{"compound": "Ge2TeS", "space_group": "R3m", "method": "r2SCAN+rVV10", "calculated density [g/cm³]": 5.33, "E_coh per atom [eV/atom]": 3.51}
{"compound": "intermetallic Sc2ZnAl", "space_group": "Fm-3m, No. 225", "system": "(111) slab", "method": "r2SCAN+rVV10", "electron work function [eV]": 3.7}
{"compound": "cesium cadmium telluride (Cs2Cd2Te3)", "space_group": "C2/c, No. 15", "system": "temperature: 300", "method": "Boltzmann equation in PET-MAD, on a structure that the potential relaxed and DFT didn't", "proportion of lattice thermal conductivity due to interband phonon tunnelling at 300 K (Boltzmann transport, machine-learned interatomic potential) [%]": 34.00, "relative weight of the four-phonon channel in the scattering of phonons that carry heat, from MLIP-based Boltzmann transport at 300 K [%]": 13.0, "phonon mean free path at 50% cumulative lattice thermal conductivity at 300 K (BTE, machine-learning potential) [nm]": 11.0, "MLIP lattice thermal conductivity in the a direction at 300 K from the phonon BTE [W/(m·K)]": 0.31, "BTE-calculated LTC along the b axis at 300 K using a machine-learning force field (MLFF) [W/(m·K)]": 0.44, "MLIP-based BTE lattice thermal conductivity along c at 300 K [W/(m·K)]": 0.34}
{"compound": "Hf3S5Te", "space_group": "P31m, No. 157", "method": "r2SCAN+rVV10", "lowest optical phonon frequency at Γ [cm-1]": 58, "highest Γ-point phonon frequency including LO–TO splitting [cm-1]": 322, "static birefringence Δn(0)": 3.67, "ω_min of the polar optical modes [cm-1]": 108}
{"compound": "magnesium boride (Mg3B2)", "space_group": "R-3m, No. 166", "method": "r2SCAN+rVV10", "theoretical band-gap energy [eV]": 0.0}
{"compound": "sodium indium selenide (NaInSe2)", "space_group": "R-3m, No. 166", "method": "r2SCAN+rVV10", "static dielectric constant κ": 15}
{"compound": "lutetium copper tantalum oxide (LuCu6Ta7O22)", "space_group": "R-3, No. 148", "method": "r2SCAN+U", "magnetic moment [μB per atom]": 0.0}
{"compound": "bismuth oxide (Bi2O3)", "space_group": "I-43m, No. 217", "method": "r2SCAN", "clamped-ion dielectric permittivity ε(∞)": 7.57, "frequency of the lowest-lying optical mode [cm-1]": -139, "highest Γ-point phonon frequency including LO–TO splitting [cm-1]": 672}
{"compound": "La2NiHfO6", "space_group": "P21/c", "method": "r2SCAN+U", "shear modulus of elasticity [GPa]": 73, "Young modulus [GPa]": 190}
{"compound": "CrB4O6N", "space_group": "P63/m", "method": "r2SCAN+U", "r2SCAN+U BTE phonon MFP at 50% thermal conductivity accumulation at 300 K [nm]": 52.8, "four-phonon contribution to the total scattering rate of heat-carrying phonons at 300 K (BTE, r2SCAN+U) [%]": 14.8}
{"compound": "LiBi3", "space_group": "Pmmm", "method": "r2SCAN", "heat of formation [eV/atom]": -0.1}
{"compound": "vanadium oxide (V7O12)", "space_group": "R-3, No. 148", "method": "r2SCAN", "largest atomic magnetic moment [μ_B]": 1.29, "spontaneous magnetization [T]": 0.70, "absolute DOS spin polarization at EF [%]": 100, "energy gain of the FM state over the most stable alternative spin configuration [meV per magnetic atom]": 36}
{"compound": "cesium mercury tin telluride (Cs2HgSnTe4)", "space_group": "I-42m, No. 121", "method": "r2SCAN+rVV10", "bulk modulus B [GPa]": 19}
{"compound": "AlLiN8Si3W2", "space_group": "P63/mmc, No. 194", "method": "r2SCAN", "heat of formation [eV/atom]": -1.2}
{"compound": "Lu2ZnS4", "space_group": "P-3m1", "method": "r2SCAN+rVV10", "shear modulus of elasticity [GPa]": 35, "Young modulus [GPa]": 92}
{"compound": "Cu6Ge19O32", "space_group": "P2/m, No. 10", "method": "r2SCAN", "magnetic moment [μB per atom]": 0.0}
{"compound": "nickel titanium telluride (Ni2TiTe2)", "space_group": "P-3m1, No. 164", "system": "start: r²SCAN", "method": "G0W0@r2SCAN", "G0W0 quasiparticle lifetime of electrons 2 eV above the Fermi level [fs]": 2.4, "electron inelastic mean free path λ at 2 eV in the G0W0 approximation [nm]": 0.6, "G0W0 quasiparticle lifetime of holes 2 eV below the Fermi level [fs]": 4.2, "hot-hole inelastic mean free path λh at 2 eV from one-shot GW [nm]": 0.5, "electron inelastic mean free path λ at 5 eV in the G0W0 approximation [nm]": 1.0}
{"compound": "KFe2SbO6", "space_group": "R-3", "method": "r2SCAN+U", "largest atomic magnetic moment [μ_B]": 3.98, "spontaneous magnetization [T]": 0.00, "energy gain of the FM state over the most stable alternative spin configuration [meV per magnetic atom]": -8}
{"compound": "intermetallic GdReCo", "space_group": "Imma, No. 74", "method": "r2SCAN", "volume [Å³ per atom]": 17}
{"compound": "low-temperature phase BiMn", "space_group": "P63/mmc, No. 194", "method": "r2SCAN", "calculated density [g/cm³]": 9.01, "signed distance to the hull of all other phases (positive above) [meV atom⁻¹]": -45, "E_coh per atom [eV/atom]": 2.80, "DOS(EF) [per eV per atom]": 0.38, "experiment": "density 9.04 g/cm³ (NiAs type)"}
{"compound": "indium molybdenum sulfide (InMoS2)", "space_group": "R-3m, No. 166", "method": "r2SCAN+rVV10", "calculated density [g/cm³]": 5.60, "E_coh per atom [eV/atom]": 4.41, "DOS(EF) [per eV per atom]": 0.211}
{"compound": "zinc tungsten nitride (ZnWN2)", "space_group": "P63mc, No. 186", "system": "temperature: 300", "method": "r2SCAN", "remark": "without scattering by electrons", "largest eigenvalue of κ_lat (r2SCAN, phonon BTE, T = 300 K) [W/(m·K)]": 32.13, "isotope-pure κph at T = 300 K, averaged over directions (BTE, r2SCAN) [W/(m·K)]": 26.50, "lattice thermal conductivity κa at 300 K from r2SCAN BTE calculations [W/(m·K)]": 32.13, "component of the lattice thermal conductivity tensor along b at 300 K (DFT-r2SCAN, BTE) [W/(m·K)]": 32.13, "c-axis lattice thermal conductivity at 300 K from the Boltzmann transport equation with r2SCAN [W/(m·K)]": 12.10}
{"compound": "N2O9Si6", "space_group": "R-3c, No. 167", "system": "(10-11) slab", "method": "r2SCAN+rVV10", "surface energy σ [J/m2]": 1.9}
{"compound": "Ag5Co3MnNiO10", "space_group": "C2, No. 5", "method": "r2SCAN+U", "largest atomic magnetic moment [μ_B]": 2.72, "spontaneous magnetization [T]": 0.00, "energy gain of the FM state over the most stable alternative spin configuration [meV per magnetic atom]": -9}